DFT results

Sr$_{2}$AuP$_{2}$ (C2/m) by r2SCAN+rVV10 (remark: metallic, and in good metals electrons carry most of the heat) => bulk over shear modulus 1.76, longitudinal sound speed 4.32 km/s, transverse sound speed 2.46 km/s, mean sound speed 2.73 km/s, Debye temperature 281 K, minimum lattice thermal conductivity 0.61 W/(m K)
Hf$_{2}$Ir$_{3}$Pt$_{3}$ (Pmmm) by DFT-r2SCAN => states at Fermi level with spin-orbit coupling 0.49 per eV per atom, cohesive energy with spin-orbit coupling 6.80 eV/atom
Cs$_{2}$HgSeBr$_{6}$ (I4/mmm) by r2SCAN+rVV10 => band centre from the valence band top (filled shells, Br 4p) -2.46 eV
RbCeZnTe3 (Cmcm) by r2SCAN+rVV10 => quadrupole coupling size (Zn) 9.61 MHz, highest NQR line (Zn) 2.81 MHz
Bi2O2(C4O4) (C2/m) by r2SCAN+rVV10 shifted to the HSE06 gap => onset of direct absorption at 1 per μm 4.00 eV, calculated onset above band gap 0.60 eV, onset of direct absorption at 10 per μm 4.60 eV, direct absorption at 589 nm 0.00 per μm, efficiency of an ideal solar cell 0.5 μm thick by direct absorption 0.0 %
As₂CsH₂O₈Sc (P1̄) by DFT-r2SCAN => electrons per atom (filled shells, As 4s) 0.5, band centre from the valence band top (filled shells, As 4s) -8.31 eV, electrons per atom (filled shells, As 4p) 1.2, band centre from the valence band top (filled shells, As 4p) -4.40 eV, electrons per atom (filled shells, O 2p) 5.0, band centre from the valence band top (filled shells, O 2p) -2.14 eV
Na$_{3}$CoCl$_{6}$ (P$\bar{1}$) by r2SCAN+U => electrons per atom (filled shells, Co 3d) 6.9, band centre from the valence band top (filled shells, Co 3d) -4.59 eV, electrons per atom (filled shells, Cl 3p) 5.6, band centre from the valence band top (filled shells, Cl 3p) -1.27 eV
Sr$_{6}$CoRu$_{2}$O$_{12}$ (C2/m) by r2SCAN+U => log moment slope with log volume 0.19, hydrostatic bulk modulus 125 GPa
BiCu(PO$_{4}$)$_{2}$ (P2$_{1}$/m) by r2SCAN+U => mean Bader basin volume (Bi) 16.0 Å³, mean Bader basin volume (Cu) 10.7 Å³, mean Bader basin volume (P) 2.8 Å³, mean Bader basin volume (O) 15.2 Å³
KCdVBr$_{6}$ (C2/c) by DFT-HSE06 => calculated band gap 2.73 eV
ordered Ge$_{0.25}$Si$_{0.75}$O$_{2}$ (P3$_{2}$21) by DFT-r2SCAN => electron mass (in the ab plane) 0.57 m_e, electron mass (along c) 0.54 m_e
KCuThS$_{3}$ (Cmcm) by DFT-r2SCAN => electron effective mass 1.10 m_e